Calculated properties

r²SCAN run on layered hexagonal polymorph of GaN with its layers kept planar, film constrained in plane to the (0001) net of the wurtzite phase, equibiaxial strain 0% (remark: not checked against measurements) finished: cell length a = 3.184 Å, lattice constant c = 5.118 Å
GGA-PBEsol run on wurtzite-type AlN doped with beryllium on 2.08% of the cation sites and oxygen on 2.08% of the anion sites, σ = 0, single SQS configuration, Al47BeN47O (remark: not checked against measurements) finished: cell length a = 3.110 Å, lattice constant c = 4.971 Å
r2SCAN+rVV10 run on rock-salt MgO with 1 Be for Mg in 16 formula units, stress-free, space group R3m, pseudocubic axes a ≤ b ≤ c (remark: not checked against measurements) finished: a-axis length = 4.175 Å, b-axis lattice constant = 4.175 Å, lattice parameter c = 4.175 Å, unit-cell volume per formula unit (V/Z) = 18.19 Å3, largest deviation of α, β or γ from 90° = 0.2 deg
DFT-LDA run on polar Pca2₁ HfO2 containing Tb on 12.5% of cation sites together with compensating O-site vacancies on 3.12% of O sites, σ = 0, single SQS configuration, Hf28Tb4O62 (remark: not checked against measurements) finished: cell length a = 5.194 Å, b lattice parameter = 5.021 Å, lattice constant c = 5.067 Å